Computed values

[r2SCAN] Ba12Hf6Zr5TiO36 (P4/mmm): bulk modulus B0 = 168 GPa
[r2SCAN] LiCuFeSnS4 (I-4): bulk modulus B0 = 57 GPa
[r²SCAN+U] MnTiGeO5 (P-1): bulk modulus B0 = 120 GPa
[r2SCAN] Cs2Al2OSe3 (P-1): bulk modulus B0 = 13 GPa
[r2SCAN] AcHO (F-43m): bulk modulus B0 = 96 GPa
[r²SCAN+rVV10] Mg2Ga2SeS4 (P-3m1): bulk modulus B0 = 46 GPa
[r2SCAN] YPtSb (F-43m): bulk modulus B0 = 108 GPa
[r²SCAN+rVV10] In4Se3S (P63mc): bulk modulus B0 = 29 GPa